tetragonal ZnBePt₂ (P4/mmm, #123) by r2SCAN → energy of formation -0.71 eV per atom